DFT results

Zr2NbC3 (Pnma)
functional: r²SCAN
room-temperature resistivity: 32 μΩ cm

SmRuGe (P4/nmm)
functional: r²SCAN
room-temperature resistivity: 58 μΩ cm